Simulation summary

When monoclinic Ca3Ni4Ga2 (C2/m) is calculated with r2SCAN, the elastic stiffness constant C11 is 100 GPa, the elastic stiffness constant C12 is 41.5 GPa, the elastic stiffness constant C13 is 42.4 GPa, the elastic stiffness constant C22 is 151 GPa, the elastic stiffness constant C23 is 61.5 GPa and the elastic stiffness constant C33 is 118 GPa.
We ran r²SCAN+U on CaCoF4 (I41/a) (remark: elastically unstable) and found that its elastic stiffness constant C16 is 41.8 GPa.